{"compound": "monoclinic Ni₃In₂Te₂ (nickel indium telluride)", "space_group": "C2/m", "system": "(100) plane strained biaxially by +1%", "method": "TM", "DOS within ~0.2 eV of EF [states/eV per atom]": 0.500}
{"compound": "trigonal NaCu₂LaAs₂ (sodium copper lanthanum arsenide)", "space_group": "P3̄m1", "system": "lattice parameters set to NaCu₂LaP₂ values", "method": "TM", "DOS within ~0.2 eV of EF [states/eV per atom]": 0.160}
{"compound": "tetragonal BaZnSb₂ (barium zinc antimonide)", "space_group": "P4/nmm", "system": "(001) plane strained biaxially by +0.8%", "method": "r²SCAN+SOC", "DOS within ~0.2 eV of EF [states/eV per atom]": 0.149, "strain-induced change in total energy [meV atom⁻¹]": 1.041, "mean in-plane stress σ∥ (positive = tensile) [GPa]": 0.691}
{"compound": "TiTaCo3Ir", "space_group": "R3m", "method": "DFT (LDA)", "DOS within ~0.2 eV of EF [states/eV per atom]": 1.456, "spin polarization around the Fermi energy [%]": -26.13, "highest spin magnetic moment among all atomic sites [Bohr magnetons]": 0.706}
{"compound": "tetragonal intermetallic Ti₈Cr", "space_group": "I4/mmm", "method": "hybrid DFT (HSE06)", "DOS within ~0.2 eV of EF [states/eV per atom]": 1.054}
{"compound": "monoclinic intermetallic InGaBi₂", "space_group": "C2/m", "method": "SOGGA", "DOS within ~0.2 eV of EF [states/eV per atom]": 0.396}
{"compound": "tetragonal intermetallic V₅RhIn₂", "space_group": "P4̄m2", "method": "v2-sregTM", "DOS within ~0.2 eV of EF [states/eV per atom]": 0.712}
{"compound": "rhombohedral intermetallic Fe₅Co₂Pt", "space_group": "R3m", "system": "+4.5% biaxial strain in (0001), no Poisson relaxation", "method": "DFT-PBEsol", "DOS within ~0.2 eV of EF [states/eV per atom]": 0.956, "spin polarization around the Fermi energy [%]": -68.53, "highest spin magnetic moment among all atomic sites [Bohr magnetons]": 2.842, "strain-induced change in total energy [meV atom⁻¹]": 67.39, "mean in-plane stress σ∥ (positive = tensile) [GPa]": 18.19}
{"compound": "orthorhombic intermetallic AuCo₄NiSn₂", "space_group": "Amm2", "method": "DFT (r2SCAN)", "DOS within ~0.2 eV of EF [states/eV per atom]": 0.758, "spin polarization around the Fermi energy [%]": -48.11, "highest spin magnetic moment among all atomic sites [Bohr magnetons]": 1.423}
{"compound": "hexagonal Ti₂FeN (titanium iron nitride)", "space_group": "P6₃/mmc", "method": "DFT (LDA)", "DOS within ~0.2 eV of EF [states/eV per atom]": 0.567, "highest spin magnetic moment among all atomic sites [Bohr magnetons]": 0.000, "spin polarization around the Fermi energy [%]": 7.58}
{"compound": "tetragonal intermetallic NdPd₂Sn₂", "space_group": "I4/mmm", "method": "hybrid DFT (HSE06)", "remark": "doubtful: the cell isn't fully relaxed", "DOS within ~0.2 eV of EF [states/eV per atom]": 1.023, "spin polarization around the Fermi energy [%]": 52.98, "highest spin magnetic moment among all atomic sites [Bohr magnetons]": 3.645}
{"compound": "tetragonal SrPtSn₂Ge (strontium platinum tin germanide)", "space_group": "I4mm", "method": "SG4", "DOS within ~0.2 eV of EF [states/eV per atom]": 0.268}
{"compound": "rhombohedral Nb₃Mo₃GaGe (niobium molybdenum gallium germanide)", "space_group": "R3", "method": "DFT-PBEsol", "DOS within ~0.2 eV of EF [states/eV per atom]": 0.653, "G_VRH [GPa]": 109.3, "polycrystalline Young's modulus (Hill) [GPa]": 280.9, "C11 [GPa]": 358.8, "C12 [GPa]": 141.5, "C13 [GPa]": 155.4}
{"compound": "cubic WSi (tungsten silicide)", "space_group": "P2₁3", "method": "OFR2", "DOS within ~0.2 eV of EF [states/eV per atom]": 0.569}
{"compound": "orthorhombic intermetallic NiPd₃", "space_group": "Cmmm", "system": "lattice parameters set to PtPd₃ values", "method": "DFT-PBEsol", "DOS within ~0.2 eV of EF [states/eV per atom]": 1.785, "mean carrier speed at the Fermi energy [10⁵ m/s]": 2.424, "spin polarization around the Fermi energy [%]": -61.02, "G_VRH [GPa]": 55.78, "polycrystalline Young's modulus (Hill) [GPa]": 147.9, "highest spin magnetic moment among all atomic sites [Bohr magnetons]": 0.948}
{"compound": "tetragonal intermetallic Hf₅Ir₄Pd", "space_group": "P4/mmm", "method": "DFT (r2SCAN)", "DOS within ~0.2 eV of EF [states/eV per atom]": 0.696}